At the r2SCAN on HSE06 geometries level, the Si-vacancy pair (Si_Ga–V_Ga) in ZB AsGa (charge -1, spin 1/2, about C1 symmetry, nucleus: Si with 4 As at 2.35 to 2.41 Å, part of the defect, 4.67 Å from the atom with the most spin) (remark: the isotropic part lacks core polarization) shows an isotropic HFCC of ²⁹Si of 2.32 MHz and a ²⁹Si anisotropic hyperfine parameter b (with A∥ = a + 2b) of 0.13 MHz.